DFT results

At the r2SCAN+rVV10 level, the reaction SiMe3(NMe2) → SiMe3* + NMe2* (opening one of the surface's Si-O bonds; SiMe3(NMe2) = (dimethylamino)trimethylsilane) on (101)-oriented α-cristobalite SiO2 capped with 4.9 Cl atoms per nm² of surface (simulation cell cross-section 1.63 nm²) (remark: this method missed its lab check on barriers) shows an activation barrier (from the adsorbed state) of 2.75 eV and a transition-state energy (relative to the separated reactants) of 2.35 eV.
According to RPBE//r2SCAN+rVV10, the reaction Mo(NMe2)4 → C8H23MoN4* + H* (by C-H scission; Mo(NMe2)4 = tetrakis(dimethylamido)molybdenum) on pristine W(110) (simulation cell cross-section 1.13 nm²) (remark: r2SCAN+rVV10 missed its lab check on barriers; a lower, reacted state exists; other bonds change too; the adsorbed molecule has a nearly broken bond) has an activation barrier (from the adsorbed state) of 0.52 eV.
According to r2SCAN+rVV10, the reaction SnH4(g) → SnH3* + H* (dissociative adsorption) at two neighbouring rebonded atoms at a step's foot (bare Si and bare Si) on Si(001)-(2×1) with SB steps having rebonded edges and H passivation away from the reaction site (periodic surface cell, 4.73 nm²) (remark: this method missed its lab check on barriers; no saddle was found) has an activation barrier (from the start of the path) of 0.00 eV.
According to RPBE//r2SCAN+rVV10, the reaction H* + H* → H2(g) (recombinative desorption) at two bonded surface atoms (Ge-H and Ge-H) on Si(110) surface with H termination (periodic surface cell, 1.25 nm²) (remark: r2SCAN+rVV10 missed its lab check on barriers; a higher saddle may lie on the way; other bonds change too; the surface rearranged as it relaxed) has an activation barrier of 2.28 eV and a reverse barrier (from the adsorbed products) of 1.21 eV.